{"compound": "ZrO2(-111) (monoclinic, hydroxylated, bridging OH at 4.5 nm⁻²)", "system": "surface Zr atom (bonded to 6 O, and to F of the adsorbate; 1.6 Å below the adsorbate-free surface's top heavy atom) beside intact adsorbed SF6, surface coverage 0.75 nm⁻²", "method": "HSE06 ΔSCF on r²SCAN+rVV10 geometries", "remark": "its lab check passed, but had no case like this; its calibration, in a metal, may not carry over; less sure for a transition metal in a compound", "BE(Zr 3d5/2) relative to E_vac of the surface prior to adsorption (single-line experimental calibration) [eV]": 185.92}
{"compound": "amorphous Al2O3 with 7.2 OH per nm²", "system": "Zr atom (in C8H25N4Zr; bonded to 4 N, and to 2 O of the surface) of reacted Zr(NMe2)4 (turned into C8H25N4Zr (with H from the slab, on O)), coverage 0.45 per nm²", "method": "PBEsol ΔSCF on r²SCAN+rVV10 geometries", "remark": "its lab check passed, but had no case like this; one small patch, and a learned potential made the glass; the surface is metastable, as it has a lower form; its calibration, in a metal, may not carry over; other products may be lower; less sure for a transition metal in a compound", "BE(Zr 3d5/2) relative to E_vac of the surface prior to adsorption (single-line experimental calibration) [eV]": 185.03}
{"compound": "hydroxylated monoclinic HfO2(001), with 7.6 bridging OH per nm²", "system": "Zr atom (in C9H17N2Zr; bonded to H, 2 N and 6 C, and to 3 O of the surface) of the adsorbed product of the step O-H* + ZrCp(NMe2)3 → O-Zr(C5H5)(NMe2)2* + HNMe2, coverage 0.95 per nm²", "method": "r²SCAN ΔSCF on r²SCAN+rVV10 geometries", "remark": "its lab check passed, but had no case like this; its calibration, in a metal, may not carry over; the product may have lower forms; less sure for a transition metal in a compound", "BE(Zr 3d5/2) relative to E_vac of the surface prior to adsorption (single-line experimental calibration) [eV]": 186.48}
{"compound": "bare TiN(100)", "system": "Zr atom (in C6H18N3Zr; bonded to 3 N, and to N of the surface) of the adsorbed product of the step Zr(NMe2)4 → Zr(NMe2)3* + NMe2*, coverage 0.86 per nm²", "method": "r²SCAN ΔSCF on r²SCAN+rVV10 geometries", "remark": "its lab check passed, but had no case like this; the program warned about the relaxation's electronic state; its calibration, in a metal, may not carry over; the product may have lower forms; less sure for a transition metal in a compound", "binding energy of the Zr 3d5/2 photoemission line (zero at the Fermi level, calibrated using one measured line) [eV]": 180.06}
{"compound": "β-Si3N4 (0001) facet functionalized with OH at 6.0/nm² and NH at 6.0/nm²", "system": "Zr atom (in C8H25N4Zr; bonded to 4 N, and to O of the surface) of reacted Zr(NMe2)4 (turned into C8H25N4Zr (with H from the slab, on O)), surface coverage 0.67 nm⁻²", "method": "HSE06 ΔSCF on r²SCAN+rVV10 geometries", "remark": "its lab check passed, but had no case like this; the surface is metastable, as it has a lower form; its calibration, in a metal, may not carry over; other products may be lower; less sure for a transition metal in a compound", "BE(Zr 3d5/2) relative to E_vac of the surface prior to adsorption (single-line experimental calibration) [eV]": 186.35}
{"compound": "bare bixbyite In2O3(111)", "system": "Zr atom (in Cl3Zr; bonded to 3 Cl, and to 3 O of the surface) of reacted ZrCl4 (split into Cl3Zr (on In and O) and Cl (on In)), coverage 0.56 per nm²", "method": "r²SCAN ΔSCF on r²SCAN+rVV10 geometries", "remark": "its lab check passed, but had no case like this; its calibration, in a metal, may not carry over; other products may be lower; less sure for a transition metal in a compound", "BE(Zr 3d5/2) relative to E_vac of the surface prior to adsorption (single-line experimental calibration) [eV]": 187.42}
{"compound": "hydroxylated anatase TiO2(001) at a terminal OH coverage of 4.7 nm⁻²", "system": "Zr atom (in Cl3Zr; bonded to 3 Cl, and to 2 O of the surface) of the adsorbed product of the step O-H* + ZrCl4 → O-ZrCl3* + HCl, surface coverage 0.78 nm⁻²", "method": "HSE06 ΔSCF on r²SCAN+rVV10 geometries", "remark": "its lab check passed, but had no case like this; the real surface's full reconstruction is left out; its calibration, in a metal, may not carry over; the product may have lower forms; less sure for a transition metal in a compound", "BE(Zr 3d5/2) relative to E_vac of the surface prior to adsorption (single-line experimental calibration) [eV]": 187.71}
{"compound": "dehydrated a-SiO2 surface carrying free OH groups (1.4 per nm²) alongside strained, exposed Si atoms", "system": "Zr atom (bonded to 4 N, and to O of the surface) of intact adsorbed Zr(NMe2)4, surface coverage 0.69 nm⁻²", "method": "HSE06 ΔSCF on r²SCAN+rVV10 geometries", "remark": "its lab check passed, but had no case like this; one small patch, and a learned potential made the glass; the surface is metastable, as it has a lower form; its calibration, in a metal, may not carry over; less sure for a transition metal in a compound", "BE(Zr 3d5/2) relative to E_vac of the surface prior to adsorption (single-line experimental calibration) [eV]": 187.22}